First-principles data

O(Hf)2 dangling-bond defect near the a-HfO2/ML-WSe2 interface, 1.5 Å into the amorphous HfO2 from interface 1; r2SCAN+rVV10 (remark: one site in one model; shallow levels aren't counted; a metastable neutral radical may be missing); energetically favoured defect charge q throughout the energy gap of single-layer WSe2 -1 e